At the r²SCAN+SOC level, the (1 1 0) facet of Ru-Cu-Al compound Ru2CuAl3 [P4/mmm] (8.6 Å film) shows a WF of 4.77 eV.
According to LDA, the (1 1 0) facet of cobalt gallium germanide CoGaGe [F-43m] (9.8 Å film) has a WF of 4.75 eV.
According to r²SCAN-L, a (110) film of Sc2RuSn (about 9 Å thick (on the ordered crystal's own axes), with Rh for the outermost Ru) has a WF of 3.84 eV.
According to HSE06, the (0 0 1) facet of Y-Co-Ag compound Y4CoAg [C2/c] (11.6 Å film) has a WF of 2.92 eV.
According to HSE06, the (010) surface of MoIr5 [C2/m] (7.7 Å film) has a WF of 5.27 eV.
According to PBEsol, the (010) surface of HfPtSi2 [Pmn21] (11.4 Å film) has a WF of 3.94 eV.
According to TASK, the (110) surface of Zr6N5 [C2/m] (4.6 Å film) has a WF of 2.87 eV.
According to v2-sregTM, the (110) surface of Sr2Ir [Fm-3m] (10.1 Å film) has a WF of 3.00 eV.